Computed values

According to r2SCAN molecular dynamics, the recoil ejection of Cl from the surface of pristine Cu(110) after an uptake of 11.2 Cl atoms nm⁻² (kick along the outward normal to the Cl atom, which has 2 Cl-Cu bonds to the surface and is outermost, 0.72 nm² cell at 0 K, one trajectory after a recoil of 4.817 eV) has a greatest force pulling the Cl back of 1.83 eV/Å, a rise of the Cl at the greatest force of 0.96 Å, an angle of its flight from the normal (as the Cl comes clear) of 32 degrees, a kinetic energy of its lateral motion (as the Cl comes clear) of 0.36 eV, a kinetic energy of the slab (as the Cl comes clear) of 0.34 eV and a largest displacement in the slab (as the Cl comes clear) of 0.57 Å.